Computed values

NaFe2(SO3)2(OH)·H2O (#2) by r2SCAN+U+rVV10 -> single-crystal elastic constant C45 0.0 GPa, single-crystal elastic constant C46 0.9 GPa, single-crystal elastic constant C56 -6.8 GPa
Na2PbUBr8 (#10) by r2SCAN+U -> modulus of the U atomic spin moment with SO coupling 1.85 μB, total spin magnetic moment with spin-orbit coupling 1.90 μB per formula unit